DFT results

| formula | space group | method | E_form (5 nm NP, MLFF-only slab relaxation) [eV atom⁻¹] |
|---|---|---|---|
| HfSiS | P4/nmm | r2SCAN, with faces that PET-OMat relaxed and DFT didn't | -1.148 |